Computed values

cubic RbTlCa2F6 (Fm-3m, No. 225); r2SCAN meta-GGA; net magnetization 0.00 Bohr magnetons per atom
rhombohedral Ca3Co2Ni7 (R-3m, No. 166); r2SCAN meta-GGA; net magnetization 0.51 Bohr magnetons per atom